Calculated properties

compound & space group & case & functional & remark & formation energy from the elements [eV/atom] & measured \\
\hline
Bi4Ga4HgSe & R3m, no. 160 & - & LDA & doubtful: it includes the strain energy of another functional's geometry & -0.03 & - \\
GeMgN2O8 & C2/m, no. 12 & - & LDA & doubtful: it includes the strain energy of another functional's geometry & -1.07 & - \\
Al2SiTe & I-42d, no. 122 & - & r2SCAN & - & -0.20 & - \\
ordered In0.5Al0.5P0.25As0.75 & R3m, no. 160 & - & r2SCAN+D3(BJ) & - & -0.47 & - \\
ordered Sr0.5Ca0.5BiBS4 & Cm, no. 8 & - & LDA & doubtful: it includes the strain energy of another functional's geometry & -0.95 & - \\
Sn4Se3Te & Pmmm & - & optB88-vdW & doubtful: it includes the strain energy of another functional's geometry & -0.39 & - \\
AlKS2 & R-3m, no. 166 & - & LDA & - & -1.35 & - \\
Cl4O4ScV3 & Fmm2, no. 42 & - & HSE06+D3(BJ) & doubtful: it includes the strain energy of another functional's geometry & -2.52 & - \\
Cu2Sb & Fm-3m & - & AM05 & doubtful: it includes the strain energy of another functional's geometry & 0.19 & Cu2Sb (P4/nmm): formation enthalpy -2.74 kcal/mol (298 K) \\
Ga2I3Br & C2 & - & r2SCAN+D3(BJ) & doubtful: it relaxed to a cell whose proportions differ from the given one's by over 8% & -0.83 & - \\
La3PAs2 & Immm & - & PBEsol & - & -1.54 & - \\
CF2N2Sr2 & P-3m1, no. 164 & - & SevenNet-l3i5 (machine-learned potential) & - & -2.23 & - \\
ordered Sc0.5In0.25Al0.25N & Pm, no. 6 & - & MACE-MPA-0 (machine-learned potential) & - & -1.18 & - \\
AuO2Sc & P63/mmc, no. 194 & - & r2SCAN+rVV10 & - & -2.47 & - \\
potassium calcium bromide & R-3, no. 148 & - & PET-OMat-S (machine-learned potential) & - & -2.08 & - \\
ordered Mg0.25Zn0.75Te0.25S0.5Se0.25 & Amm2, no. 38 & - & optB88-vdW & - & -0.85 & - \\
PdRu7 & Im-3m, no. 229 & - & HSE06 & - & 0.73 & - \\
PtCd2 & Fm-3m & - & SOGGA & - & -0.11 & - \\
Cu2Mg3Pt & P4/mmm, no. 123 & - & PBEsol & - & -0.31 & - \\
HfZrB4 & Pmma & 2 + 2 superlattice & BEEF-vdW & - & -1.02 & - \\
ordered K0.5Rb1.5PtH2 & P-4m2, no. 115 & - & PET-OMAD-S (machine-learned potential) & - & -0.28 & - \\
Ga3Ge2O14SbSr3 & P321, no. 150 & - & SevenNet-l3i5 (machine-learned potential) & - & -2.17 & - \\
1T-CCl2Sc2 & P-3m1, no. 164 & - & HSE06+D3(BJ) & - & -1.85 & - \\
AuCu2In6Pd3 & R-3, no. 148 & - & LDA & - & -0.19 & - \\